[PBEsol ΔSCF on r2SCAN+rVV10 geometries] fluorinated monoclinic HfO2(-111), with 18.3 F per nm², surface Hf atom (bonded to 3 O and 4 F, and to S of the adsorbate; 2.1 Å below the adsorbate-free surface's top heavy atom) beside intact adsorbed H2S, coverage 0.76 per nm² (remark: its lab check passed, but had no case like this; the surface is metastable, as it has a lower form; a bond of the surface opens; less sure for a transition metal in a compound): Hf 4f7/2 binding energy shift relative to the substrate peak = 0.91 eV